{"formula": "Cr2IrAu5", "sg": "I4/mmm", "xc": "GGA-PBEsol", "DOS within ~0.4 eV of EF [states/eV per atom]": 0.652, "spin polarization ratio near the Fermi energy [%]": 67.57, "G_Hill [GPa]": 55.20, "Hill-averaged Young's modulus [GPa]": 150.7, "Γ-point frequency of the computational cell's topmost phonon branch [cm-1]": 208.7, "highest spin moment of any atom [Bohr magnetons]": 3.541}
{"formula": "ordered Sn0.5Si0.5HfO4", "sg": "C2/m, monoclinic", "xc": "GGA-PBEsol", "electron band mass [mₑ]": 0.39}
{"formula": "KAlSi", "sg": "P-6m2", "xc": "PET-MAD-S 1.6 (machine-learned potential)", "E_f [eV atom⁻¹]": -0.12}
{"formula": "K3TeF", "sg": "Pm-3m", "xc": "r2SCAN0", "computed band-gap energy [eV]": 4.37}